Simulation summary

* As4S4 (space group P21/c): the Bethe-Salpeter equation for an X-ray absorption spectrum (on r2SCAN's bands) (remark: at one of S's 4 sites) BSE absorption cross-section at the first S K-edge peak 0.40 Mb